one N2 molecule on free-standing graphene with a divacancy whose 4 rim atoms are replaced by O, in its physisorption well
functional: r2SCAN+rVV10
center-of-mass height h$_{COM}$ measured from the sheet midplane: 2.72 Å
lateral center-of-mass offset from the defect center: 0.04 Å
acute angle between the molecule's axis and the sheet's normal: 90 degrees
Bader charge of the molecule: 0.00 e
closest N(molecule)···O(sheet) contact: 3.06 Å
closest N(molecule)···C(sheet) contact: 3.39 Å

single O$_{2}$ molecule on freestanding ML h-BN with one O-substituted nanopore (central N + 3 nearest neighbors removed, 6 edge atoms replaced), in its physisorption well
functional: r2SCAN+rVV10
center-of-mass height h$_{COM}$ measured from the sheet midplane: 2.24 Å
lateral center-of-mass offset from the defect center: 0.39 Å
acute angle between the molecule's axis and the sheet's normal: 61 degrees
Bader charge of the molecule: -0.01 e
closest O(molecule)···B(sheet) contact: 3.24 Å
shortest distance from the molecule's O to the sheet's O: 3.11 Å

single H$_{2}$ molecule on a pristine freestanding hexagonal SiO$_{2}$ bilayer, at the transition state for passing through
functional: r2SCAN+rVV10
center-of-mass height h$_{COM}$ measured from the sheet midplane: 2.32 Å
acute angle between the molecule's axis and the sheet's normal: 3 degrees
Bader charge of the molecule: 0.01 e
closest H(molecule)···O(sheet) contact: 2.64 Å
closest H(molecule)···Si(sheet) contact: 3.05 Å
H-H bond length in the molecule: 0.738 Å